Calculated properties

crystal	space group	functional	volume [Å³/atom]
SrGe2Cl4	No. 164	HSEsol	32